First-principles data

At the DFT (PBEsol) level, the [011]-oriented step edge on the (100) face of copper (space group Fm-3m) (unreconstructed, monatomic height) (remark: not checked against measurements; fitted to a few narrow terraces) shows an A in the step energy per length β(w) = β_0 + A/w² (w = terrace width) of 149 meV Å.
At the r2SCAN+rVV10 on rescaled PBEsol geometries level, the [1-10]-oriented step edge on the (110) face of molybdenum (space group Im-3m) (unreconstructed, monatomic height) (remark: not checked against measurements; not resolved from the numerical error) shows an A in the step energy per length β(w) = β_0 + A/w² (w = terrace width) of -401 meV Å.
According to r2SCAN+rVV10 on rescaled PBEsol geometries, the step along [1-10] on the (110) surface of NiAl (space group Pm-3m) (unreconstructed, one layer high) (remark: not checked against measurements; not resolved from the numerical error) has an A in the step energy per length β(w) = β_0 + A/w² (w = terrace width) of 345 meV Å.
According to r2SCAN+rVV10 on rescaled PBEsol geometries, the close-packed B-type step (triangular microfacet) on the (111) surface of aluminum (space group Fm-3m) (unreconstructed, monatomic height) (remark: not checked against measurements; not resolved from the numerical error) has an A in the step energy per length β(w) = β_0 + A/w² (w = terrace width) of -189 meV Å.
According to RPBE on rescaled PBEsol geometries, the [1-11]-oriented step edge on the (110) face of tungsten (space group Im-3m) (unreconstructed, monatomic height) (remark: not checked against measurements; not resolved from the numerical error) has an A in the step energy per length β(w) = β_0 + A/w² (w = terrace width) of 45 meV Å.